Q: What does DFT (r2SCAN) give for LiRuBr4 (No. 82) (remark: doubtful: a missing or small moment may come from starting with too little spin, or none)?
A: The largest spin moment on one atom is 0.761 μB.

Task: estimate the MACE-MPA-0 (machine-learned potential) result for TaRhCoZn (No. 119).
Answer: volume 14.0 Å³ per atom

Q: What does DFT (r2SCAN) give for CsH2As (C2)?
A: The hole mass (harmonic mean over directions) is 0.627 m_e.

Task: estimate the DFT (r2SCAN) result for AuSnAs (R3m) (remark: without LO-TO splitting).
Answer: highest zone-center phonon frequency 270 cm⁻¹